Calculated properties

We ran r²SCAN+rVV10 on the reaction H2S(g) → SH* + H* (dissociative adsorption; SH goes to the In atom and H to the Sb atom) at two bonded surface atoms (bare In and bare Sb) on unpassivated clean InSb(110) surface (lateral cell area of 1.80 nm²) and found that its d(S–In) at the TS (bond formed) is 2.58 Å, its d(H–Sb) at the TS (bond formed) is 1.93 Å, its d(S–H) at the TS (bond cleaved) is 1.90 Å and its lower bound on the imaginary frequency of the transition state is 601 cm⁻¹.